According to DFT-PBEsol, an interstitial Cl atom (Cl_i) in cubic RhAl in Pm-3m (remark: not checked against measurements; may not be converged with the cell's size) has a formation energy above that of the most favorable Cl site, at the Rh-rich extreme where the formation energy of a native defect falls to zero of 4.36 eV, a formation energy above that of the most favorable Cl site, at the Al-rich extreme where the formation energy of a native defect falls to zero of 4.22 eV and a ΔE_f relative to the most stable Cl site (midpoint chemical potentials) of 3.44 eV. According to RPBE, an interstitial Cl atom (Cl_i) in orthorhombic TiSi2 in Cmcm (remark: not checked against measurements; a host atom left its site as it relaxed) has a formation energy above that of the most favorable Cl site, at the Ti-rich extreme where the formation energy of a native defect falls to zero of 3.88 eV, a formation energy above that of the most favorable Cl site, at the Si-rich extreme where the formation energy of a native defect falls to zero of 2.79 eV and a ΔE_f relative to the most stable Cl site (midpoint chemical potentials) of 3.34 eV. At the DFT-PBEsol level, an interstitial Cl atom (Cl_i) in tetragonal Al3Zr in I4/mmm (tetragonal D0₂₃ phase, Pearson symbol tI16) (remark: not checked against measurements; a host atom left its site as it relaxed) shows a formation energy above that of the most favorable Cl site, at the Al-rich extreme where the formation energy of a native defect falls to zero of 3.08 eV, a formation energy above that of the most favorable Cl site, at the Zr-rich extreme where the formation energy of a native defect falls to zero of 1.89 eV and a ΔE_f relative to the most stable Cl site (midpoint chemical potentials) of 1.78 eV.